Calculated properties

formula & symmetry & case & method & mean electron effective mass [electron masses] \\
\hline
AgCuCl2 & P3m1 & +1.2% biaxial strain in the (0001) plane & DFT-PBE & 0.21 \\
GeSi3O8 & C2 & -1% biaxial strain in the (001) plane & PBE+D3(BJ) & 0.60 \\